ZrGeSi(010) in Fdd2, no. 43, slab thickness = 11.4 Å
functional: DFT-PBE
average nearest-neighbor distance: 2.639 Å
slab thickness between the outermost nuclei: 9.175 Å
minimum interatomic distance: 2.535 Å

diantimony tritelluride in R-3m, no. 166, nanosheet, 2-layer slab
functional: PBE+D3(BJ)
average nearest-neighbor distance: 3.028 Å
separation of the outermost nuclei along the surface normal: 17.40 Å
mean interlayer d-spacing: 10.03 Å